r2SCAN+rVV10 predicts that Pca2₁ ZrO$_2$ with Ge on 6.25% and Ti on 6.25% of the cation sites (zero stress, one Zr$_{28}$Ge$_2$Ti$_2$O$_{64}$ special quasirandom structure (SQS)) (remark: the polar phase is strongly distorted; linear only in small fields) has an ε$_r$^S (static, mean) of 33.8, a clamped static relative permittivity along a (long axis) of 20.6, an ε$_b$ at fixed strain (static) of 35.2 and a clamped static relative permittivity along the polar axis c of 45.7.
GGA-PBEsol gives Ga/Ta-substituted BaZrO$_3$ in the perovskite structure (1 Zr-site Ga and 1 Zr-site Ta per 8 f.u.) (lowest-energy ordering found, stress-free, P4/m symmetry, pseudocubic a ≤ b ≤ c, single-domain clamped crystal at 0 K) (remark: the same calculation in r2SCAN+rVV10 missed its lab check) a mean static dielectric constant ε$_0$ of 52.4, an ε$_a$(0) of 51.3, a b-axis static dielectric constant of 51.3 and a total (ionic + electronic) dielectric constant in the c direction of 54.8.
r2SCAN+rVV10 with PBEsol's Born charges and ε∞ predicts that 2 Ga_Mg + 1 V_Mg in 16-formula-unit rock-salt MgO (lowest-energy ordering found, stress-free, I4/mmm symmetry, pseudocubic a ≤ b ≤ c, single-domain clamped crystal at 0 K) (remark: this method missed its lab check; r2SCAN+rVV10 misses the rise in permittivity seen in real (Be,Mg)O films) has a mean static dielectric constant ε$_0$ of 11.2, an ε$_a$(0) of 9.96, a b-axis static dielectric constant of 9.96 and a total (ionic + electronic) dielectric constant in the c direction of 13.7.
DFT-LDA gives Pca21-phase Hf$_{0.5}$Zr$_{0.5}$O$_2$ doped with 6.25% La and 6.25% Gd (cation-site basis) and containing 3.12% compensating O vacancies (O-site basis) (zero stress, one Hf$_{14}$Zr$_{14}$La$_2$Gd$_2$O$_{62}$ special quasirandom structure (SQS)) an ε$_r$^S (static, mean) of 24.6, a clamped static relative permittivity along a (long axis) of 21.6, an ε$_b$ at fixed strain (static) of 25.4 and a clamped static relative permittivity along the polar axis c of 26.8.